a-In–Ga–Zn–O with cation ratio In:Ga:Zn = 5:1:6, In atom (bonded to 5 O; 3.44 Å from the defect) at an O vacancy holding two H (charge +2; as one H on metal and a hydroxyl; the missing O was bonded to 4 Zn; nearest metals Zn at 1.9 Å, Zn at 1.9 Å, Zn at 2.0 Å, Zn at 2.0 Å and Ga at 3.6 Å) / HSE06 on r²SCAN geometries (remark: such values missed their lab check, which had only other elements; a learned potential made the glass; the sign means little, as η is near 1) / ¹¹⁵In nuclear quadrupole coupling constant (C_Q): -139 MHz
cubic yttrium oxide [Ia-3], Ge–Ca complex (Ge_Y–Ca_Y), in its lowest form at each charge / r²SCAN (remark: the supercell may bias an open shell's anisotropy; not checked against measurements) / lowest principal elastic dipole moment at charge +1 and EF = Ev (positive sign: defect expands the lattice): -8.0 eV / intermediate principal double-force moment of the defect (elastic dipole, positive = expansive), charge +1, Fermi level at the top of the valence band: -7.0 eV / largest elastic dipole eigenvalue at charge +1, Fermi energy at the valence-band maximum (positive if the lattice expands): -3.2 eV